Simulation summary

[LDA] MgCd (space group R-3m): density of states within about 0.2 eV of the Fermi energy = 0.367 states/eV per atom, average vF = 12.39 10⁵ m/s, relative energy E_rel (reference: Pmma structure) = 69.68 meV per atom, arithmetic mean of the Voigt and Reuss shear moduli = 22.88 GPa, polycrystalline Young's modulus (Hill) = 61.13 GPa, Hill-averaged Poisson ratio = 0.336
[rev-vdW-DF2] F2OSe (space group Pca21): harmonic mean of the directional hole effective masses = 1.500 m_0
[Hartree-Fock] Br4Li2Mg (space group Cmmm): calculated Eg = 12.6 eV
[PET-OMat-S (machine-learned potential)] Ir2MnNiTa2Zn2 (space group P-4m2) (remark: without LO-TO splitting): highest phonon wavenumber at q = 0 (without LO–TO splitting) = 239 cm-1
[PBEsol] Ti8Cr (space group I4/mmm): enthalpy of formation = 0.1 eV atom⁻¹
[PET-OMAD-S (machine-learned potential)] InO4ScZn (space group R3m), +2% biaxial strain parallel to (0001), zero out-of-plane strain: strain energy = 11.62 meV per atom, average in-plane stress (tensile positive) = 7.036 GPa
[r²SCAN+rVV10] FeNi3 (space group I4/mmm): average vF = 2.829 10⁵ m/s, spin polarisation near the Fermi level = -67.54 %, largest local spin magnetic moment μ_spin = 3.120 Bohr magnetons; vs experiment: FeNi3 (phase not stated): ordered moment 2.91 μB (for Fe)
[PBEsol] Ga4Ti3 (space group Immm), uniaxial strain ∥ [100]: +2%: density of states within about 0.2 eV of the Fermi energy = 0.524 states/eV per atom, strain energy = 1.999 meV per atom, uniaxial stress (+ tensile, − compressive) = 2.426 GPa
[PBEsol+DMFT] MoSe6V2 (space group P-6m2), uniaxial strain ∥ [11-20]: +2%: calculated Eg = 0.0 eV
[SevenNet-l3i5 (machine-learned potential)] GaMg2NiO6 (space group R3): V/N = 10 Å^3/atom
[PBEsol] H3KPt (space group P63/mmc): V/N = 15 Å^3/atom
[LDA] CSe (space group P213): V/N = 18 Å^3/atom
[AM05] Al3FeIr2 (space group P4/mmm): V/N = 13 Å^3/atom
[TASK] AsGaIn2P2 (space group Cm): calculated Eg = 1.5 eV
[EAM (force field)] Al6Cu3Pt (space group P3m1), (0001)-plane biaxial strain: +2.4%: strain energy = 7.282 meV per atom, average in-plane stress (tensile positive) = 2.857 GPa
[EAM (force field)] Co2FePd2 (space group I4mm): lowest ω_opt(Γ) (< 0 if imaginary) = 102.1 cm-1